Calculated properties

Within PBEsol, HfCuNi (I4mm) (at the lattice parameters of HfPdNi) is found to have a ρλ perpendicular to the c-axis of 12.77 10⁻¹⁶ Ω m² and a bulk resistivity × MFP, c direction of 16.24 10⁻¹⁶ Ω m².